Simulation summary

P4 Zn1 in No. 92 | r²SCAN | cohesive energy of the solid: 3.15 eV/atom | crystal density: 3.43 g/cm3
tetragonal Ba₂YCu₃O₆ | r²SCAN | cohesive energy of the solid: 5.21 eV/atom | crystal density: 6.13 g/cm3 [observed: density 6.19 g/cm³ (tetragonal oxygen-defect perovskite, single crystal, X-ray density from cell, single-crystal X-ray diffraction)]